SiO2 on Si(001), Si dangling bond (backed by three Si, a model of the Pb1 centre) near the interface, 0.6 Å into the Si from interface 2, total charge +1, reaction: Si-H → bare Si + H in a nearby bond / DFT-HSE06 (remark: one path at one site in one model; this method missed its lab check) / energy of the transition state relative to the neutral passivated site alone and a hole at the valence edge of Si: 2.41 eV / energy of the final state relative to the neutral passivated site alone and a hole at the valence edge of Si: 1.73 eV